According to PBEsol, C3Si5 (No. 8) has a crystal density of 2.949 g/cm³, a mean NN distance of 1.822 angstrom, a lattice parameter a of 10.99 angstrom, a b-axis length of 3.141 angstrom, a cell parameter along the c axis of 5.841 angstrom and a cell angle beta (conventional cell) of 99.86 degrees.

According to PBEsol, cubic aluminum arsenide has a crystal density of 3.705 g/cm³, a mean NN distance of 2.457 angstrom, a lattice parameter a of 5.674 angstrom and a ⟨dNN⟩ (Al site, 4-fold coordination) of 2.457 angstrom. As measured, it has a density of 3.7 g/cm³ and a = 5.661 Å (zincblende, 298 K).

According to rev-vdW-DF2, SnBiGaTe4 (No. 160) has a crystal density of 6.923 g/cm³, a mean NN distance of 3.014 angstrom, a lattice parameter a of 4.312 angstrom, a cell parameter along the c axis of 40.57 angstrom and a ⟨dNN⟩ (Ga site, 6-fold coordination) of 2.967 angstrom.

According to rev-vdW-DF2, PbSnS2 (No. 99) has a crystal density of 6.368 g/cm³, a mean NN distance of 2.776 angstrom, a lattice parameter a of 5.003 angstrom, a cell parameter along the c axis of 4.064 angstrom and a ⟨dNN⟩ (S site, 4-fold coordination) of 2.804 angstrom. In the lab, PbSnS2 (teallite, GeS type, Pnma) shows a density of 6.501 g/cm³ (298 K, X-ray diffraction).